Computed values

Q: What does r²SCAN give for trigonal platinum bismuth telluride (Pt2Bi3Te) (P-3, trigonal)?
A: The unit-cell parameter a is 8.149 angstrom and the lattice parameter c is 5.642 angstrom.